DFT results

With PBEsol on HSE06 geometries, we obtain for B on Si's site next to interstitial H in 4H-SiC (space group P63mc) (4H polytype, charge -1, spin 1/2, on the hexagonal site of Si, about C3v symmetry, nucleus: C with 4 Si at 1.88 to 1.89 Å, 3.55 Å from the atom with the most spin, mean of 3 alike) an isotropic HFCC for ¹³C of 23.4 MHz, an axial component b of the carbon-13 hyperfine tensor (A∥ = a + 2b) of 0.18 MHz and a Voronoi spin population of the atom of 0.004 electrons.